Simulation summary

According to vdW-DF2, cubic BaSnO3 (Pm-3m) has an elastic stiffness coefficient c33 of 218 GPa, an elastic stiffness coefficient c44 of 85.6 GPa and an elastic stiffness coefficient c66 of 85.6 GPa.
According to RPBE, BiCuOSe (P4/nmm, no. 129) has an elastic stiffness coefficient c33 of 83.3 GPa, an elastic stiffness coefficient c44 of 15.6 GPa and an elastic stiffness coefficient c66 of 35.3 GPa.